We ran r²SCAN+rVV10, against HSE06's band edges on manganese incorporated on the gallium sublattice in Ga2InAg3Se6 (I-4, No. 82) and found that its donor ionization energy is 1.05 eV, its EA − EV is 0.21 eV and its depth of the defect's deepest level from the nearer band edge is 0.21 eV.

We ran a hydrogen-like model (on r²SCAN's band mass) on lithium at an interstitial site in Ag3Ge5P6 (I-43m, No. 217) (remark: a hydrogen-like estimate) and found that its donor ionization energy is 0.01 eV and its depth of the defect's deepest level from the nearer band edge is 0.01 eV.

When chlorine at an interstitial site in anatase (titanium(IV) oxide) is calculated with r²SCAN, against HSE06's band edges, the donor ionization energy is 1.42 eV, the EA − EV is 2.21 eV and the depth of the defect's deepest level from the nearer band edge is 1.70 eV.

When fluorine at an interstitial site in InZn3AgS5 (P1, No. 1) is calculated with r²SCAN, against HSE06's band edges, the donor ionization energy is 1.84 eV, the EA − EV is 0.57 eV and the depth of the defect's deepest level from the nearer band edge is 0.57 eV.

When hydrogen at an interstitial site in SnCdAg2Te4 (I-42m, No. 121) is calculated with a hydrogen-like model (on r²SCAN's band mass) (remark: a hydrogen-like estimate), the donor ionization energy is 0.01 eV and the depth of the defect's deepest level from the nearer band edge is 0.01 eV.

When vanadium incorporated on the silicon sublattice in pyrochlore scandium pyrosilicate is calculated with r²SCAN, against HSE06's band edges, the donor ionization energy is 3.41 eV, the EA − EV is 3.63 eV, the depth of the defect's deepest level from the nearer band edge is 2.26 eV, the defect emission peak energy is 2.45 eV and the defect capture barrier Eb (classical) is 1.56 eV.

We ran a hydrogen-like model (on r²SCAN+rVV10's band mass) on hydrogen at an interstitial site in ZnHg2Te3 (Cc, No. 9) (remark: a hydrogen-like estimate) and found that its donor ionization energy is 0.00 eV and its depth of the defect's deepest level from the nearer band edge is 0.00 eV.

We ran r²SCAN, against HSE06's band edges on carbon at an interstitial site in GaLa3O6 (Cmc21, No. 36) and found that its donor ionization energy is 2.34 eV, its EA − EV is 3.19 eV and its depth of the defect's deepest level from the nearer band edge is 2.34 eV.

When sodium at an interstitial site in Bi2Sr2Se5 (P-3m1, No. 164) is calculated with a hydrogen-like model (on r²SCAN+rVV10's band mass) (remark: a hydrogen-like estimate), the donor ionization energy is 0.01 eV and the depth of the defect's deepest level from the nearer band edge is 0.01 eV.

We ran a hydrogen-like model (on r²SCAN's band mass) on copper at an interstitial site in ordered Hg0.75Cd0.25Se (Pmn21, No. 31) (remark: a hydrogen-like estimate) and found that its donor ionization energy is 0.00 eV and its depth of the defect's deepest level from the nearer band edge is 0.00 eV.

When molybdenum incorporated on the tantalum sublattice in orthorhombic bismuth orthotantalate is calculated with r²SCAN, against HSE06's band edges, the donor ionization energy is 1.47 eV, the EA − EV is 3.38 eV and the depth of the defect's deepest level from the nearer band edge is 1.47 eV.

We ran r²SCAN+rVV10, against HSE06's band edges on cobalt at an interstitial site in Bi2LaLi2Na (P-3m1, No. 164) and found that its donor ionization energy is 0.31 eV and its depth of the defect's deepest level from the nearer band edge is 0.14 eV.